Task: estimate the a mean-field microkinetic model on rev-vdW-DF2 (worse than guessing on published processes) result for AB-type thermal ALD of IrSi (A = IrCp(C2H4)2, B = SiH3N(CH3)2) on Si-terminated IrSi(011) (cell axes b < a < c) (doses: 10 Pa for 2 s then 100 Pa for 10 s, with 5 s purges) (remark: this model missed its lab check; growth from the precursor alone may be false; the model has no sink for the precursor's carbon, so any that stays limits growth; self-limited growth, off the film's composition, with solid C favoured).
Answer: net Ir growth per cycle at 300 °C 1.2 atoms/nm² and net Si growth per cycle at 300 °C 2.0 atoms/nm²

Q: What does a mean-field microkinetic model on optB88-vdW//rev-vdW-DF2 (worse than guessing on published processes) give for thermal ALD of Ir on Ir(111) from Ir(C2H4)2(acac), then H2 (doses: 10 Pa for 2 s then 100 Pa for 10 s, with 5 s purges, acac: acetylacetonate) (remark: this model missed its lab check; the model has no sink for the precursor's carbon, so any that stays limits growth; no growth of Ir, with solid C favoured; that may be false, as this functional puts deposition too far uphill; not yet steady)?
A: The net Ir growth per cycle at 100 °C is 0.038 atoms/nm².